Simulation summary

gaseous CrBr2, name: chromium dibromide by binary-encounter-Bethe (BEB) theory on G0W0 levels//ωB97X-D3(BJ) (remark: not checked against measurements) => total electron impact ionisation cross-section at 10 eV 0.00955 Å², total electron impact ionisation cross-section at 12 eV 0.674 Å², total electron impact ionisation cross-section at 15 eV 2.84 Å², total electron impact ionisation cross-section at 20 eV 5.77 Å², total electron impact ionisation cross-section at 30 eV 9.26 Å², total electron impact ionisation cross-section at 50 eV 11.7 Å²